DFT results

| Compound | System | Theory | Remark | C_Q (e²qQ/h) of ¹⁷O [MHz] |
|---|---|---|---|---|
| amorphous form of InGaZnO4 | O atom (bonded to 3 In and 1 Ga; 2.80 Å from the defect) at interstitial H (charge -1; as H on metal; nearest metals In at 1.7 Å, Ga at 1.9 Å, Ga at 2.9 Å, In at 3.4 Å and In at 3.5 Å) | LAK on r2SCAN geometries | such values missed their lab check; a learned potential made the glass; usually not the lowest form at this charge | -2.62 |